Hf₄ZrC₂N₃ (space group C2/m), (100) surface plane, 9.3 Å thick film by PBEsol -> work function 3.85 eV
Cr₃Fe (space group R3̄m), (0001) surface plane, 4.0 Å thick film by r2SCAN (remark: doubtful) -> work function 3.49 eV
Zr₂AuAl₂ (space group P4/mbm), (100) surface plane, 16.4 Å thick film by WC -> work function 3.44 eV
YAuBi₂, (101)-cut slab, film thickness ca. 8 Å, Miller indices {112} in the underlying tetragonal lattice, Sn substitution at the outermost Bi positions by r2SCAN (remark: doubtful: this method may have relaxed the cell to another structure than the given one) -> work function 4.39 eV
CaZn₂GaSi (space group I4̄m2), (100) surface plane, 4.0 Å thick film by PBEsol -> work function 4.26 eV
Pt5Zn4Ga (space group P4/mmm), (101) surface, 11.2 Å film by vdW-DF2 -> work function 5.06 eV
SnGe₄C (space group I4̄m2), (100) surface plane, H-terminated 5.7 Å slab by PBEsol -> work function 3.98 eV
Ga₂Al₃O₈ (space group C2/m), (100) surface plane, 13.5 Å thick film by r2SCAN -> work function 7.08 eV
Au₂SnSb (space group R3m), (112̄0) surface plane, 6.2 Å thick film by vdW-DF-cx -> work function 4.47 eV
ZrTi₆Ge₄ (space group R3̄m), (0001) surface plane, 21.1 Å thick film by vdW-DF2 -> work function 4.86 eV
MgScIr₂Ga₂ (space group P3̄m1), (112̄0) surface plane, 8.7 Å thick film by HSE06 -> work function 4.37 eV
LuHCl, freestanding sheet by HSE06 (remark: doubtful) -> work function 2.88 eV
AuSn4Sb (space group C2/c), (001) surface, 8.8 Å film by HISS -> work function 4.24 eV
Pt₂Au (space group I4/mmm), (100) surface plane, 7.0 Å thick film by v2-sregTM -> work function 4.97 eV
NbMo₃S₄Se₄, Fe(Mo) defect (next to 2 S and 4 Se) in a sheet, doped with 11.1% iron by r2SCAN -> work function 5.48 eV
Y₃Ru₂Au (space group P4/mmm), (110) surface plane, 4.8 Å thick film by LDA -> work function 2.36 eV